DFT results

ωB97M-V/C-PCM//B3LYP-D4 gives Si–O bond cleavage in the silicon oxynitride cluster model Si(NHSiH3)2(OH)-OSiH3 by HF in aqueous solution (3 extra explicit H2O, [etchant] = 1 M, associative pathway) (remark: this method missed its lab check) a largest free energy barrier at 25 °C measured from the reactants or any preceding minimum of 61.4 kJ mol⁻¹ and a common logarithm of the transition-state theory (TST) rate per bond per second in 1 molar etchant at 25 °C of 2.0.
r2SCAN-D4/SMD//B3LYP-D4 gives Si–O bond cleavage in SiF3-OSiH3 (SiO2 cluster model) by HF with acetic acid in aqueous solution (explicit solvation by 3 extra waters, 1 molar etchant in preassociated form, associative channel, distinct from the lowest channel identified) (remark: this method missed its lab check) a largest free energy barrier at 25 °C measured from the reactants or any preceding minimum of 27.6 kJ mol⁻¹.
LC-ωPBE-D3(BJ)/SMD//B3LYP-D4 gives silicon oxidation by aqueous H2O2 in the cluster approximation (Si-Si bond of Si(SiH3)F2-SiH3) (microsolvated by 3 additional H2O, c(etchant) = 1 mol/L, oxidation in multiple steps) (remark: this method missed its lab check) a largest free energy barrier at 25 °C measured from the reactants or any preceding minimum of 79.6 kJ mol⁻¹ and a common logarithm of the transition-state theory (TST) rate per bond per second in 1 molar etchant at 25 °C of -1.1.
LC-ωPBE-D3(BJ)/SMD//B3LYP-D4 gives the aqueous reaction of H3PO4 with B(OH)2-OSi(OH)3 (a model cluster for borosilicate glass) that breaks the B–O bond (plus 3 explicit H2O, etchant conc. 1 M, proceeding associatively on a path other than the lowest found) (remark: this method missed its lab check) a largest free energy barrier at 25 °C measured from the reactants or any preceding minimum of 54.4 kJ mol⁻¹.
DLPNO-CCSD(T)/CBS//B3LYP-D4 plus ωB97M-V/SMD solvation predicts that the HF-induced splitting of the Si–N bond in a water-solvated silicon nitride cluster (Si(NH2)3-NH2) (plus 3 explicit H2O, etchant conc. 1 M, proceeding associatively on a path other than the lowest found) (remark: this method missed its lab check; ωB97M-V's Si-N barriers are far below those from measured etch rates) has a largest free energy barrier at 25 °C measured from the reactants or any preceding minimum of 17.4 kJ mol⁻¹.
ωB97M-V/SMD//B3LYP-D4 predicts that Si–H oxidation in Si(GeH3)2(SiH3)–H (SiGe model cluster) by HO2⁻(aq) (microsolvated by 3 additional H2O, c(etchant) = 1 mol/L, oxidation in multiple steps) (remark: this method missed its lab check; probably too high, as this functional overestimates saddles with a long O-O bond) has a largest free energy barrier at 25 °C measured from the reactants or any preceding minimum of 96.0 kJ mol⁻¹, a common logarithm of the transition-state theory (TST) rate per bond per second in 1 molar etchant at 25 °C of -4.0 and a log10 of the bimolecular Eyring rate constant per bond (L mol⁻¹ s⁻¹, 25 °C, dilute limit) of -4.0.
r2SCAN-D4/SMD//B3LYP-D4 predicts that aqueous-phase scission of the germanium–oxygen bond in Ge(OH)2F-OGe(OH)3 (a molecular model for GeO2) by HF (plus 3 explicit H2O, etchant conc. 1 M, proceeding associatively on a path other than the lowest found) (remark: this method missed its lab check) has a largest free energy barrier at 25 °C measured from the reactants or any preceding minimum of 30.3 kJ mol⁻¹.
ωB97M-V/C-PCM//B3LYP-D4 predicts that the aqueous oxidation of the Si-H bond of Si(OSiH3)3-H (a cluster model of silicon's native oxide) by H2O2 with HF (3 further explicit waters, etchant at 1 mol/L, its parts already together, multistep oxidation) (remark: this method missed its lab check) has a largest free energy barrier at 25 °C measured from the reactants or any preceding minimum of 134.5 kJ mol⁻¹ and a log10 of the reaction rate per bond in 1/s from the Eyring equation at 25 °C with the preassociated etchant complex at 1 M of -10.8.
r2SCAN-D4/SMD//B3LYP-D4 gives the aqueous cleavage of the Y-O bond of Y(OH)2(H2O)-OSi(OH)3 (a cluster model of a silicate of Y) by water (3 further explicit waters, in pure water, hydrolysis) (remark: this method missed its lab check; the metal has fewer neighbors than in many solids, so may react far more easily than its film; the metal may hold too few waters; ωB97M-V's barriers on metals are below measured ones; forms with a further bridge, which can be much lower, were left out) a largest free energy barrier at 25 °C measured from the reactants or any preceding minimum of 39.8 kJ mol⁻¹ and a log10 of the pseudo-first-order Eyring rate constant per bond in s⁻¹ at 25 °C in pure water of 5.8.
ωB97M-V/SMD//B3LYP-D4 gives the aqueous oxidation of the Si-H bond of SiH2(GeH3)-H (a cluster model of SiGe) by HO2⁻ (3 further explicit waters, etchant at 1 mol/L, multistep oxidation) (remark: this method missed its lab check; probably too high, as this functional overestimates saddles with a long O-O bond) a largest free energy barrier at 25 °C measured from the reactants or any preceding minimum of 85.1 kJ mol⁻¹, a common logarithm of the transition-state theory (TST) rate per bond per second in 1 molar etchant at 25 °C of -2.1 and a log10 of the bimolecular Eyring rate constant per bond (L mol⁻¹ s⁻¹, 25 °C, dilute limit) of -2.1.
ωB97M-V/C-PCM//B3LYP-D4 gives the aqueous cleavage of the Sn-O bond of Sn(OH)3-OZn(OH)(H2O)2 (a cluster model of an oxide of In, Ga, Zn or Sn, such as IGZO or ITO) by water (3 further explicit waters, in pure water, hydrolysis) (remark: this method missed its lab check; the metal has fewer neighbors than in many solids, so may react far more easily than its film; the metal may hold too few waters; ωB97M-V's barriers on metals are below measured ones; forms with a further bridge, which can be much lower, were left out) a largest free energy barrier at 25 °C measured from the reactants or any preceding minimum of 53.0 kJ mol⁻¹ and a log10 of the pseudo-first-order Eyring rate constant per bond in s⁻¹ at 25 °C in pure water of 3.5.
ωB97M-V/C-PCM//B3LYP-D4 predicts that the aqueous cleavage of the Si-F bond of Si(SiH3)3-F (a cluster model of silicon after a halogen's etch) by H3PO4 (3 further explicit waters, etchant at 1 mol/L, associative path) (remark: this method missed its lab check) has a largest free energy barrier at 25 °C measured from the reactants or any preceding minimum of 65.5 kJ mol⁻¹ and a common logarithm of the transition-state theory (TST) rate per bond per second in 1 molar etchant at 25 °C of 1.3.
PBE0-D3(BJ)/SMD//B3LYP-D4 predicts that Si–O bond cleavage in Si(OH)2F-OSi(OH)3 (SiO2 cluster model) by two HF molecules in aqueous solution (explicit solvation by 3 extra waters, 1 molar etchant in preassociated form, associative channel, distinct from the lowest channel identified) (remark: this method missed its lab check) has a largest free energy barrier at 25 °C measured from the reactants or any preceding minimum of 48.6 kJ mol⁻¹.
LC-ωPBE-D3(BJ)/SMD//B3LYP-D4 gives the aqueous cleavage of the Si-O bond of Si(OSiH3)3-OH (a cluster model of SiO2) by HF2⁻ with NH4⁺ (3 further explicit waters, etchant at 1 mol/L, its parts already together, associative path) (remark: this method missed its lab check) a largest free energy barrier at 25 °C measured from the reactants or any preceding minimum of 56.2 kJ mol⁻¹ and a log10 of the reaction rate per bond in 1/s from the Eyring equation at 25 °C with the preassociated etchant complex at 1 M of 2.9.
LC-ωPBE-D3(BJ)/SMD//B3LYP-D4 gives the aqueous cleavage of the Si-O bond of Si(CH3)3-OSi(OH)3 (a cluster model of a silylated oxide or low-k film) by F⁻ with NH4⁺ (3 further explicit waters, etchant at 1 mol/L, its parts already together, associative path) (remark: this method missed its lab check) a largest free energy barrier at 25 °C measured from the reactants or any preceding minimum of 95.5 kJ mol⁻¹ and a log10 of the reaction rate per bond in 1/s from the Eyring equation at 25 °C with the preassociated etchant complex at 1 M of -3.9.
PBE0-D3(BJ)/SMD//B3LYP-D4 gives the aqueous cleavage of the Ge-Ge bond of Ge(OGeH3)3-GeH3 (a cluster model of germanium under its native oxide) by OH⁻ (3 further explicit waters, etchant at 1 mol/L, associative path) (remark: this method missed its lab check; ωB97M-V's barriers for Ge and SiGe are far above those from measured etch rates) a largest free energy barrier at 25 °C measured from the reactants or any preceding minimum of 78.4 kJ mol⁻¹ and a common logarithm of the transition-state theory (TST) rate per bond per second in 1 molar etchant at 25 °C of -0.9.
ωB97M-V/SMD//B3LYP-D4 gives the aqueous oxidation of the Ge-Ge bond of Ge(GeH3)(SiH3)(OH)-GeH3 (a cluster model of SiGe) by H2O2 (3 further explicit waters, etchant at 1 mol/L, multistep oxidation) (remark: this method missed its lab check; ωB97M-V's barriers for Ge and SiGe are far above those from measured etch rates) a largest free energy barrier at 25 °C measured from the reactants or any preceding minimum of 152.4 kJ mol⁻¹, a common logarithm of the transition-state theory (TST) rate per bond per second in 1 molar etchant at 25 °C of -13.9 and a log10 of the bimolecular Eyring rate constant per bond (L mol⁻¹ s⁻¹, 25 °C, dilute limit) of -13.9.
ωB97M-V/SMD//B3LYP-D4 gives acid hydrolysis of the Si–N bond in the SiCN cluster model Si(NH2)3-N(CH3)2 by aqueous H3O⁺ (3 extra explicit H2O, [etchant] = 1 M, associative pathway) (remark: this method missed its lab check; probably overstates the barrier, as another protonated group would leave first; ωB97M-V's Si-N barriers are far below those from measured etch rates) a largest free energy barrier at 25 °C measured from the reactants or any preceding minimum of 37.2 kJ mol⁻¹ and a common logarithm of the transition-state theory (TST) rate per bond per second in 1 molar etchant at 25 °C of 6.3.
ωB97M-V/SMD//B3LYP-D4 gives the aqueous oxidation of the Si-H bond of Si(OH)-H on an edge of a ten-atom cage cut from silicon and capped with H, as on a (100) face (a cluster model of silicon) by H2O2 (3 additional explicit water molecules, 1 M etchant, stepwise oxidation, alternative to the lowest pathway found) (remark: this method missed its lab check; probably too high, as this functional overestimates saddles with a long O-O bond) a largest free energy barrier at 25 °C measured from the reactants or any preceding minimum of 130.9 kJ mol⁻¹.
r2SCAN-D4/SMD//B3LYP-D4 predicts that F⁻-mediated splitting of SiF3-OSi(OH)F2 (SiO2 model cluster) at its Si–O bond under aqueous conditions (3 extra explicit H2O, [etchant] = 1 M, associative pathway) (remark: this method missed its lab check) has a largest free energy barrier at 25 °C measured from the reactants or any preceding minimum of 41.2 kJ mol⁻¹ and a common logarithm of the transition-state theory (TST) rate per bond per second in 1 molar etchant at 25 °C of 5.6.
ωB97M-V/SMD//B3LYP-D4 predicts that aqueous-phase rupture of the Ge–N linkage in Ge(OH)3-NH2, a molecular model of surface-oxidised germanium nitride, by HF together with H3O⁺ (3 additional explicit water molecules, 1 M preassociated etchant, associative pathway) (remark: this method missed its lab check) has a largest free energy barrier at 25 °C measured from the reactants or any preceding minimum of 53.6 kJ mol⁻¹ and a log10 of the reaction rate per bond in 1/s from the Eyring equation at 25 °C with the preassociated etchant complex at 1 M of 3.4.
ωB97M-V/SMD//B3LYP-D4 gives the scission of the Si-N bond of Si(NH2)3-NH2 (a Si3N4 model cluster) by H2F3⁻ in aqueous solution (3 extra explicit H2O, [etchant] = 1 M, associative pathway) (remark: this method missed its lab check; ωB97M-V's Si-N barriers are far below those from measured etch rates) a largest free energy barrier at 25 °C measured from the reactants or any preceding minimum of 20.9 kJ mol⁻¹ and a common logarithm of the transition-state theory (TST) rate per bond per second in 1 molar etchant at 25 °C of 9.1.
PBE0-D3(BJ)/SMD//B3LYP-D4 predicts that the aqueous cleavage of the Si-O bond of Si(NH2)2(OH)-OSiH3 (a cluster model of silicon oxynitride) by water (helped by H3PO4) (3 further explicit waters, etchant at 1 mol/L, associative path) (remark: this method missed its lab check; probably overstates the barrier, as another protonated group would leave first) has a largest free energy barrier at 25 °C measured from the reactants or any preceding minimum of 57.6 kJ mol⁻¹ and a common logarithm of the transition-state theory (TST) rate per bond per second in 1 molar etchant at 25 °C of 2.7.
PBE0-D3(BJ)/SMD//B3LYP-D4 gives the reaction of the OH⁻ anion with Ge(SiH3)2F–SiH3 (model compound for SiGe) that cleaves the Ge–Si linkage in water (3 extra explicit H2O, [etchant] = 1 M, associative pathway) (remark: this method missed its lab check; ωB97M-V's barriers for Ge and SiGe are far above those from measured etch rates) a largest free energy barrier at 25 °C measured from the reactants or any preceding minimum of 117.6 kJ mol⁻¹ and a common logarithm of the transition-state theory (TST) rate per bond per second in 1 molar etchant at 25 °C of -7.8.